DFT results

DFT (r2SCAN) predicts that the (100) face of beta-Ca3Al2N4 (terminated by half a plane of Ca over CaN) has a surface energy of 1.14 J m-2. r²SCAN+rVV10 predicts that the (001) face of Au2 Cs2 S4 Sn1 (Fddd) (terminated by CsAu over 2 S) has a surface energy of 0.24 J m-2. DFT (r2SCAN) predicts that the (001) face of P1 Rh1 Ta1 (Pnma) (terminated by Rh over P) has a surface energy of 2.12 J m-2. DFT (r2SCAN) predicts that the (011) face of Rb3NpO4(OH)2·H2O (P21/c) (terminated by RbO over half a plane of H and H) has a surface energy of 0.24 J m-2. DFT (r2SCAN) gives the (101) surface of LuNi2Si2 (I4/mmm) (ending in half a plane of Lu over Ni) a surface energy of 2.01 J m-2. DFT (r2SCAN) predicts that the (001) surface of Cu2FeSnS4 (I-42m) (ending in half a plane of Cu over 2 S) has a surface energy of 0.42 J m-2. DFT (r2SCAN) gives the (201) face of Au2 Gd2 Sn1 (P4/mbm) (terminated by Au over Gd) a surface energy of 0.97 J m-2. DFT (r2SCAN) gives the (0001) face of B2 Ca3 Ni7 (R-3m) (terminated by half a plane of Ni over Ca) a surface energy of 1.33 J m-2. r²SCAN+rVV10 predicts that the (100) surface of In4Se (I4/m) (ending in half a plane of Se over In) has a surface energy of 0.44 J m-2. DFT (r2SCAN) predicts that the (110) face of Ga2 O1 Ti6 (Fm-3m) (terminated by 2 Ti over Ti2Ga2O) has a surface energy of 2.19 J m-2. DFT (r2SCAN) predicts that the (10-10) face of D019 Ti3In (terminated by TiIn over 2 Ti) has a surface energy of 1.80 J m-2. DFT (r2SCAN) predicts that the (101) face of La1 Mn1 O1 Se2 (C2/m) (terminated by O over Se) has a surface energy of 0.83 J m-2.